Calculated properties

formula; case; functional; remark; A_iso(²⁵Mg) [MHz]; b(²⁵Mg) = (A∥ − a)/2 [MHz]
MgO (magnesium monoxide); Ni on the Mg site, charge 0, spin 1, about Oh symmetry, nucleus: Mg with 6 O at 2.10 Å, 4.21 Å from the atom with the most spin, mean of 6 alike; DD-PBE0 on HSE06 geometries; the isotropic part lacks core polarization; -0.75; -0.13